First-principles data

Formula & Space group & System & Method & Remark & Result \\
\hline
Ti5Mo & P-1 & (001) surface, 13.2 Å film & WC & - & density of states within about 0.2 eV of the Fermi energy 1.551 states/eV per atom \\
FrNa$_{2}$AsS$_{4}$(100) surface & I-42m, No. 121 & 3.6 Å film & HISS & - & calculated smallest direct gap 3.456 eV \\
Mo$_{9}$Pt$_{2}$Ag & P2/m, No. 10 & - & MS-B86bl & - & density of states within about 0.4 eV of the Fermi energy 0.765 states/eV per atom \\
Si$_{3}$C$_{4}$ & Imm2, No. 44 & point defect N$_\text{C}$ (site 6 of 8), 12.5% N & OFR2 & - & density of states within about 0.4 eV of the Fermi energy 0.052 states/eV per atom \\
In$_{2}$ScAg$_{2}$Pd & I4/mmm, No. 139 & - & vdW-DF-cx & - & calculated band gap E$_{g}$ 0.00 eV \\
ordered Au$_{2}$Sn$_{0.5}$Si$_{0.5}$Sb & Imma, No. 74 & - & PET-OMAD-S (machine-learned potential) & - & heat of formation 0.00 eV/atom \\
Sr$_{4}$PBr$_{5}$ & C2/m, No. 12 & - & DD-r2SCANH & - & calculated band gap E$_{g}$ 3.94 eV \\
TiRu$_{3}$Al$_{2}$(101) surface & P4/mmm, No. 123 & 11.4 Å film & HSE06 & doubtful: it includes the strain energy of another functional's geometry & surface formation energy 2.76 J m⁻² \\
1T-SnSe2 & P-3m1 & Mo substituting for Sn, 1 in 9 & PET-OMat-S (machine-learned potential) & doubtful: it includes the strain energy of another functional's geometry & substitutional energy 0.28 eV \\
La8Sb5Te & I-4 & Mo substituting for Sb (site 2 of 2), 1 in 10 & r2SCAN & - & substitutional energy 4.42 eV \\
CrCdO$_{6}$I(11-20) surface & P312, No. 149 & 10.2 Å film & r2SCAN & not the ground state; doubtful: two programs disagree under PBEsol & max. atomic spin moment m$_{s}$ 2.441 μB \\
HfTiCu & P4/nmm & (110) surface, 8.6 Å film & LDA & doubtful: it includes the strain energy of another functional's geometry & surface formation energy 2.39 J m⁻² \\
WN & Pm-3m & (110) surface, 6.7 Å film & PBEsol & - & surface formation energy 3.74 J m⁻² \\
Ca$_{5}$PdAg$_{4}$(110) surface & P4/mmm, No. 123 & 7.6 Å film & PET-OMAD-S (machine-learned potential) & - & surface formation energy 0.63 J m⁻² \\
CaMo$_{2}$O$_{4}$ & Imma, No. 74 & point defect Cr$_\text{Mo}$, 1 in 8 & GAM & doubtful: it includes the strain energy of another functional's geometry & substitutional energy -1.40 eV \\
Sr2OTe & Cmcm & (010) surface, 14.6 Å film & PBEsol & - & VBM depth below vacuum 2.38 eV \\
CaRh$_{6}$Ge$_{3}$Sb & P-6m2, No. 187 & point defect In$_\text{Ge}$, 1 in 9 & r2SCAN & - & substitutional energy 0.96 eV \\
SnGe5Si2 & I-4 & Sb substituting for Sn, 1 in 5 & PBEsol & - & calculated electronic gap between occupied and empty levels 0.000 eV; calculated widest gap in the density of states around E$_{F}$ 0.223 eV \\
germanium monotelluride & - & thin (100)-oriented layer, about 12 Å thick, with Cd for the outermost Ge & LDA & - & density of states within about 0.2 eV of the Fermi energy 0.369 states/eV per atom \\
AuInSn & C2/m & - & r2SCAN & - & θ$_{D}$ from the mean sound velocity 127.7 K \\
Y$_{3}$C & Immm, No. 71 & point defect Ca$_\text{Y}$ (site 1 of 2), 1 in 27 & r2SCAN+SOC & doubtful: it includes the strain energy of another functional's geometry & substitutional energy 0.57 eV \\
uranium boron carbide(100) surface & Cmcm, No. 63 & 7.2 Å film & r2SCAN+SOC & doubtful: it includes the strain energy of another functional's geometry & surface formation energy 2.85 J m⁻² \\
MgBiS$_{2}$Br & - & thin (100)-oriented layer, about 13 Å thick (on the ordered crystal's own axes), with La for the outermost Bi & r2SCAN & - & VBM depth below vacuum 3.84 eV \\
PdAu$_{3}$Sn$_{6}$(001) surface & P2$_{1}$/c, No. 14 & 14.4 Å film & HSE06 & doubtful: the cells may differ in a second way, such as a distortion that only some of them made, so their differences needn't come from the stated change & E$_{vac}$ − E$_{F}$ 4.17 eV \\
RuCuAl3 & I4mm & (110) surface, 8.8 Å film & LDA & doubtful: it includes the strain energy of another functional's geometry & surface formation energy 1.51 J m⁻² \\
ordered TaW$_{0.25}$Mo$_{0.75}$ & Pmmm, No. 47 & - & r2SCAN & - & density of states within about 0.4 eV of the Fermi energy 0.779 states/eV per atom \\
Pb5Sn2Se2Te5 & Cm & Ga substituting for Pb (site 5 of 5), 1 in 15 & r2SCAN & - & cell length a 7.756 Å; length of lattice vector b 4.485 Å; c-axis length 25.98 Å; average bond length at the dopant site (6 nearest neighbors) 3.138 Å; relative variation of the volume per atom -1.351 % \\
CdZn$_{2}$SeTe$_{2}$(100) surface & I-4m2, No. 119 & 4.3 Å film & PBEsol+D3 & - & surface formation energy 0.45 J m⁻² \\
IrGaAl$_{4}$ & Fddd, No. 70 & point defect Fe$_\text{Ir}$, 1 in 4 & r2SCAN & - & substitutional energy 2.95 eV \\
Ti3Pd & Pm-3n & Nb substituting for Ti, 1 in 24 & BEEF-vdW & doubtful: it includes the strain energy of another functional's geometry & substitutional energy 0.10 eV \\
Fe$_{5}$Ni$_{6}$Ge & - & thin (001)-oriented layer, about 10 Å thick (on the ordered crystal's own axes), with Co for the outermost Fe & PBEsol & - & average nearest-neighbor distance ⟨d$_{NN}$⟩ 2.416 Å; out-of-plane distance between the outermost atoms 8.631 Å; nearest-neighbor distance between a substituted site and the rest of the film 2.379 Å \\
BaAu$_{2}$GeS$_{2}$Se$_{2}$ & P2$_{1}$2$_{1}$2, No. 18 & - & DD-r2SCANH & - & strong-absorption edge at α = 10 × 10⁴ cm⁻¹ 3.203 eV; power reflection coefficient at 589 nm 21.33 %; real refractive index (589 nm) 2.716; extinction coefficient k at 589 nm 0.016; real refractive index (193 nm) 2.369; extinction coefficient k at 193 nm 1.748 \\